{"formula": "bare Mo(110) surface", "case": "N atom (in C2H6N; bonded to 2 C, and to 2 Mo of the surface) of the adsorbed product of the step Ta(NMe2)5 → Ta(NMe2)4* + NMe2*, areal coverage of 0.89 per square nanometer", "xc": "PBEsol ΔSCF on r2SCAN+rVV10 geometries", "remark": "not checked against measurements; the product may have lower forms", "core-level N 1s binding-energy shift (relative to N bonded to 2 C and Ta in gaseous Ta(NMe2)5, a mean over 5 such atoms, after adding the adsorbate-free surface's work function) [eV]": 0.46}
{"formula": "the gas-phase ligand exchange TaH3I2 + AlH3 → TaH4I + AlH2I", "xc": "PW6B95-D3(BJ)//ωB97X-D3(BJ)", "remark": "not checked against measurements", "298 K reaction enthalpy [kJ mol⁻¹]": 43.4}